r2SCAN+rVV10 gives the reaction O-H* + SiMe3Cl → O-SiMe2Cl* + CH4 (first ligand exchange) on amorphous SiO2 with 4.1 OH per nm² (1.45 nm² cell) (remark: one patch of a glass that a learned potential made) a ZPE contribution to the surface reaction barrier E_a, referenced to the adsorbed reactant of -0.07 eV, a zero-point energy correction to the transition-state energy relative to the separated reactants of -0.05 eV, a change in the pre-reaction adsorption energy on including ZPE of 0.02 eV and a ZPE contribution to the overall reaction energy, with reactants and products both at infinite separation of -0.01 eV.
r2SCAN+rVV10 predicts that the etch step (*Si)SiHCl2 + HCl(g) → *SiH + SiHCl3(g) (HCl breaking the last Si-Si back bond) on Si(111), with one H on each top Si atom (1.15 nm² cell) has a zero-point contribution to the activation barrier measured from the adsorbed reactant of -0.05 eV, a ZPE correction to the transition-state energy relative to the separated reactants of -0.02 eV, a ZPE(adsorbed reactant state) − ZPE(separated reactants) of 0.03 eV and a zero-point vibrational energy (ZPVE) correction to the reaction energy, with reactants and products at infinite separation of 0.05 eV.